- hexagonal WMoSe₂Te₂ [P-6m2, hexagonal], biaxially strained by +2.4% in the (0001) plane: rev-vdW-DF2 (remark: without LO-TO splitting) ω_max(Γ) 320 cm⁻¹